Al2InAs3 (Cmc2_1, No. 36), +0.75% axial strain in the [001] direction / DFT-HSE06 / atomic volume 24.7 Å3/atom
Cu4Zn5 (I4/mmm, No. 139) / DFT-PBEsol / atomic volume 12.5 Å3/atom